Computed values

Experiment gives SrO (phase not stated) a smallest direct gap of 5.79 eV (2 K, at X). Within QSGW, SrO (space group P63/mmc) (started as P63/mmc) is found to have a theoretical direct gap E_g,dir of 5.621 eV.